BaRhCoSn₂ (P4/nmm, no. 129) by DFT (r2SCAN) → volume 22.4 Å³/atom
ordered Pb₂SnMgTe₃.₅S₀.₅ (P1, no. 1) by optPBE-vdW → calculated band gap 0.66 eV
Nb₈Ni (I4/mmm, no. 139), (110) surface, 20.3 Å film by r2SCAN+rVV10 → work function 4.78 eV
K₂NaIrCl₆ (I4/m, no. 87), sulfur at the chlorine position (2-fold site), 1 in 18 by hybrid DFT (HSE06) (remark: doubtful: it includes the strain energy of another functional's geometry) → substitution energy 2.21 eV
lanthanum polonide (LaPo) (Fm3̄m, no. 225) by DFT (PBEsol) → density of states within about 0.4 eV of the Fermi level 0.765 states/eV per atom
Ti4TaAl5 (P2/m), (110) surface, 5.2 Å film by v2-sregTM → density of states within about 0.2 eV of the Fermi level 1.299 states/eV per atom
ordered ReS₀.₅Se₀.₅Te, polonium at the sulfur position in a sheet, 1 in 6 by DFT (PBEsol) (remark: doubtful: the cell isn't fully relaxed) → electron affinity 3.96 eV
beta-ditantalum nitride, vanadium at the tantalum position, 1 in 18 by PET-OMAD-S (machine-learned potential) → substitution energy 0.17 eV
CaAg₂S₂ (P3̄m1, no. 164), (112̄0) surface, 10.3 Å film by WC → electron affinity 3.91 eV
Co4Si3Ge (Cm) by DFT-LDA (remark: doubtful: it includes the strain energy of another functional's geometry) → energy of formation -0.54 eV/atom
Mn3N2, (101) film, about 11 Å thick, with Co for the outermost Mn by HSE03 → largest spin moment on one atom 3.390 μB
CdHg3ZnTe5 (R3m), (11-20) surface, 4.5 Å film by DFT (r2SCAN) → calculated band gap 1.86 eV
Rb₂ScAlF₄Cl₄ (I4/mmm, no. 139) by r2SCAN+rVV10 → hole mass (harmonic mean over directions) 1.658 m_e
ScTaCr4 (F-43m), Hf substituting for Sc, 1 in 4 by r2SCAN+SOC → substitution energy -0.74 eV
Mg₃MnN₃ (Cmcm, no. 63), neutral nitrogen monovacancy (5-fold site), 28-atom cell, from the pure elements by hybrid DFT (HSE06) → defect formation energy 2.02 eV
tetragonal ADA (H₆AsNO₄), silicon at the arsenic position, 1 in 4 by hybrid DFT (HSE06) → calculated widest gap near the Fermi level 5.520 eV, calculated gap between filled and empty levels 0.000 eV, net spin moment of the cell 1 μB